DFT results

According to HSE06, rubidium mercury indium selenide (RbHg$_{2}$InSe$_{4}$) (I222, #23) has a computed minimum direct energy gap of 2.410 eV.

At the HISS level, As$_{4}$Se$_{4}$Br$_{3}$Cl (Cm, #8) shows a computed minimum direct energy gap of 1.904 eV.

At the PBEsol level, Mg4SbPN6 (Cm) shows a computed minimum direct energy gap of 2.553 eV.

At the HISS level, PbGeO$_{4}$ (P$\bar{4}$2$_{1}$m, #113) (on the lattice of SnGeO4) shows a computed minimum direct energy gap of 3.559 eV.